First-principles data

| Crystal | Space group | System | Functional | Calculated band gap [eV] |
|---|---|---|---|---|
| triclinic Ta$_8$Nb$_5$ | P$\bar{1}$, triclinic | - | DFT-HSE06 | 0.00 |
| ZrNb4Mn5 | P4/mmm | (101) surface, 11.9 Å film | HSE12s | 0.00 |